First-principles data

Q: What does hybrid DFT (HSE06) give for silver substituting for zinc (Ag_Zn) (site 1 of 3) in Ca2Zn3Al in #8 (dopant: Ag, 8.33%)?
A: The mean density of states in a window of roughly ±0.4 eV centred on EF is 0.393 states/eV per atom.

Task: estimate the DFT (r2SCAN) result for a neutral yttrium antisite on the zinc site (Y_Zn) in Y4ZnN3 in #194 (48 atoms per supercell, pure elements as reference).
Answer: E_form 1.09 eV

Q: What does DFT-LDA give for a (1 0 1) slab of NbCo3Al2 in #123 (10.6 Å thick film)?
A: The mean density of states in a window of roughly ±0.2 eV centred on EF is 0.718 states/eV per atom.

Q: What does DFT-LDA give for yttrium substituting for tin (Y_Sn) in Ca2SnO4 in #55 (1 out of 4)?
A: The total magnetic moment per cell is 0.991 μ_B and the largest on-site spin moment is 0.216 μ_B.

Q: What does hybrid DFT (HSE06) give for tantalum substituting for vanadium (Ta_V) (site 2 of 2) in NbV4B6 in #65 (1 out of 16)?
A: The mean density of states in a window of roughly ±0.4 eV centred on EF is 0.267 states/eV per atom.

Task: estimate the hybrid DFT (HSE06) result for NaLiMnBr2Cl2 in #6.
Answer: formation energy -1.69 eV/atom

Q: What does DFT (PBEsol) give for a (0 1 0) slab of Mg2GeSiO6 in #14 (5.0 Å thick film)?
A: The computed energy band gap is 2.69 eV.

Task: estimate the DFT (r2SCAN) result for the (110) surface of Sr3CaS4 in P4/mmm (14.7 Å film).
Answer: IP 4.79 eV

Q: What does WC give for a slab model of the (0001) surface of MgAg3 (thickness ≈ 7 Å, Zn substituted for the outermost Ag) (remark: doubtful)?
A: The mean density of states in a window of roughly ±0.2 eV centred on EF is 0.443 states/eV per atom.

Q: What does DFT (r2SCAN) give for a (1 0 0) slab of TiNi3Al4 in #139 (7.7 Å thick film)?
A: The ⟨dNN⟩ is 2.449 Å, the film thickness (nucleus to nucleus) is 6.128 Å and the separation of the closest pair of atoms is 2.346 Å.

Task: estimate the DFT (r2SCAN) result for YbPdZn in #62 (remark: doubtful).
Answer: formation energy -0.74 eV/atom

Q: What does hybrid DFT (HSE06) give for a neutral Au vacancy (8-fold site) in Mg4Au3Cu in R-3m (32-atom cell)?
A: The mean density of states in a window of roughly ±0.4 eV centred on EF is 0.249 states/eV per atom.

Task: estimate the DFT (r2SCAN) result for a neutral antimony-site vacancy (V_Sb) (site 1 of 6) in In3Ga5Sb8 in #25 (32-atom host supercell).
Answer: computed E_LUMO − E_HOMO 0.000 eV

Task: estimate the BEEF-vdW result for O substituting for F (site 3 of 3) in Pd2InF8 in C2/m (1 in 24) (remark: doubtful: it includes the strain energy of another functional's geometry).
Answer: energy of substitution 2.66 eV

Task: estimate the r²SCAN+D3(BJ) result for a (10-10) slab of HgZnO2 in #166 (5.5 Å thick film).
Answer: surface energy 0.83 J/m2

Task: estimate the optB88-vdW result for cadmium substituting for tantalum (Cd_Ta) in C15 Laves phase TaV2 (1 out of 8).
Answer: mean density of states in a window of roughly ±0.4 eV centred on EF 1.031 states/eV per atom

Q: What does OFR2 give for Ca2CoNiN2 in #47?
A: The mean density of states in a window of roughly ±0.4 eV centred on EF is 0.594 states/eV per atom.

Task: estimate the MEAM (force field) result for Mn2Fe5Co in #160.
Answer: bulk modulus 168 GPa

Task: estimate the TM result for a (1 1 0) slab of CaWF6 in #225 (8.9 Å thick film).
Answer: mean density of states in a window of roughly ±0.2 eV centred on EF 1.373 states/eV per atom

Task: estimate the GW (G0W0@r²SCAN) result for a neutral gallium-site vacancy (V_Ga) in Ga2TaSbO8 in #65 (24-atom host supercell) (remark: doubtful).
Answer: computed largest Eg near the Fermi energy 1.396 eV

Task: estimate the r²SCAN+rVV10 result for Cl substituting for F (next to 1 Co) in BiCo2F9 in P321 (1 in 27) (remark: not the ground state; doubtful: the cells may differ in a second way, such as a distortion that only some of them made, so their differences needn't come from the stated change).
Answer: mean density of states in a window of roughly ±0.4 eV centred on EF 0.070 states/eV per atom and near-EF spin polarization -76.74 %

Q: What does PBEsol+SOC give for VCoAs in Pnma?
A: The magnetization M is 0.26 μ_B/atom.

Q: What does HSEsol give for a slab model of the (100) surface of CsAgBr2 (film thickness ~10 Å)?
A: The computed smallest direct gap is 3.693 eV.

Q: What does HISS give for a (0 0 1) slab of Mn3Si in #59 (4.2 Å thick film)?
A: The computed energy band gap is 0.00 eV.
When bulk Mn3Si (Fm-3m) is measured, the band gap is 0 eV (metallic, no gap).

Q: What does optPBE-vdW give for a neutral phosphorus-site vacancy (V_P) (site 6 of 6) in In3AlNP3 in #8 (48 atoms per supercell, pure elements as reference) (remark: doubtful: it includes the strain energy of another functional's geometry)?
A: The E_form is 1.52 eV.

Q: What does hybrid DFT (HSE06) give for cadmium substituting for palladium (Cd_Pd) in SrPdAuGa2 in #67 (1 out of 6)?
A: The mean density of states in a window of roughly ±0.4 eV centred on EF is 0.411 states/eV per atom.

Task: estimate the DFT (PBEsol) result for Ti2NiZn5 in I4/mmm.
Answer: bulk modulus 127 GPa

Q: What does TASK give for a neutral yttrium antisite on the scandium site (Y_Sc) (site 3 of 5) in Y3Sc5N8 in #6 (32-atom host supercell)?
A: The computed largest Eg near the Fermi energy is 0.815 eV and the computed E_LUMO − E_HOMO is 0.815 eV.

Task: estimate the DFT (PBEsol) result for In2GaAs2Sb in #164.
Answer: formation energy -0.02 eV/atom

Task: estimate the MACE-MPA-0 (machine-learned potential) result for V2MnOs in P4/mmm.
Answer: volume 12.8 Å³ per atom

Q: What does hybrid DFT (HSE06) give for a neutral lanthanum-site vacancy (V_La) in LaMnRuP2 in #119 (25-atom host supercell)?
A: The mean density of states in a window of roughly ±0.4 eV centred on EF is 0.459 states/eV per atom.

Q: What does DFT (PBEsol) give for manganese substituting for cobalt (Mn_Co) (9-fold site) in Y6Co2Zn in #71 (1 out of 8) (remark: doubtful: the cells may be in different spin or electronic states, so their differences needn't come from the stated change)?
A: The energy of substitution is 1.01 eV.